Compound; Symmetry; System; Method; Remark; ΔE_sub [eV]
IrNi7GeSi7; Pm; Au_Ni defect (site 7 of 7), 1 in every 14 substituted; HSE; -; 1.7
CrIr3; Pm-3m; Ta substituting for Ir, 1 in 24; MACE-MPA-0 (machine-learned potential); -; -0.1
In4Ga3AlN8; Cmm2; As_N defect (next to 3 Ga and 1 In), 1 in every 16 substituted; HSE; -; 2.0
Ta3Nb2C2N3; P3m1; Zr_Ta defect (site 1 of 3), 1 in every 12 substituted; HSE; -; 0.5
SnSi4C5; P3m1; B_Si defect (site 1 of 4), 1 in every 16 substituted; r²SCAN; -; 2.6
Si11C; Pmm2; Bi_Si defect (site 5 of 7), 1 in every 44 substituted; mBEEF; doubtful: it includes the strain energy of another functional's geometry; 1.8
AgAlSSe; I212121; Ge_Al defect, 1 in every 8 substituted; vdW-DF-cx; doubtful: it includes the strain energy of another functional's geometry; 2.6
SrAgCu2Sb2; P-3m1; K_Sr defect, 1 in every 4 substituted; vdW-DF-cx; doubtful: it includes the strain energy of another functional's geometry; 1.5
NbW3S6Se2; Imm2; Mo_W defect (next to 6 S), 1 in every 6 substituted; r2SCAN+D3(BJ); -; -0.2
VMo2TaS8; Pmm2; W_Mo defect (site 2 of 2), 1 in every 4 substituted; PET-OMat-S (machine-learned potential); doubtful: it includes the strain energy of another functional's geometry; 0.2
ZnO2; Pa-3; Pd substituting for Zn, 1 in 16; r²SCAN; -; 2.8
SnGe2Si7; Imm2; Ga substituting for Si (site 4 of 7), 1 in 35; HSE; doubtful: it includes the strain energy of another functional's geometry; 0.5
AuNi5Te8; I-4m2; Co substituting for Ni (4-fold site), 1 in 10; MS1; doubtful: it includes the strain energy of another functional's geometry; 0.5
Pt4CuAl3; C2/m; Ga_Al defect (next to 4 Al and 8 Pt), 1 in every 12 substituted; BEEF-vdW; -; 1.0
cadmium germanium diphosphide chalcopyrite; -; As_P defect, 1 in every 16 substituted; PBEsol+D3; doubtful: it includes the strain energy of another functional's geometry; 0.1
Ruddlesden–Popper Sr3Ti2O7; I4/mmm; Ir substituting for Sr (9-fold site), 1 in 12; r2SCAN+rVV10; -; 8.7